DFT results

## tetragonal Au-Al compound AuAl (100) (I4/mcm, #140), 13.1 Å film
HSE06 results
remark: doubtful: it includes the strain energy of another functional's geometry
surface energy: 0.65 J m-2

## Zn2GaPN4 (I-4), (100) surface, 4.5 Å film
r²SCAN results
E_vac − E_VBM: 5.60 eV

## orthorhombic silver iron fluoride (AgFeF4) (Cmcm, #63), Sn dopant on a Fe site, 1 in 6
PBEsol results
remark: not the ground state
net spin magnetic moment per cell: 24 Bohr magnetons
largest atomic spin magnetic moment: 3.923 Bohr magnetons

## SrTa4O11 (P6322), Cd substituting for Ta (site 2 of 2), 1 in 8
HSE06 results
calculated width of the largest electronic gap close to EF: 3.357 eV
calculated energy of the lowest unoccupied state relative to the highest occupied state: 0.000 eV

## La3Au2Ag3 (P-62m)
PBEsol results
remark: without LO-TO splitting
highest Γ-point phonon frequency: 132 cm-1

## Zr3S2Se4, 2D form
GFN1-xTB (tight binding) results
calculated width of the largest electronic gap close to EF: 0.714 eV
calculated energy of the lowest unoccupied state relative to the highest occupied state: 0.714 eV

## orthorhombic Sr2LaMg3Pd6Hg3 (F222, #22)
r²SCAN results
average volume per atom: 22.0 Å3/atom

## monoclinic Ti8C6SbAs (P2/m, #10)
PET-MAD-S 1.6 (machine-learned potential) results
bulk modulus: 185 GPa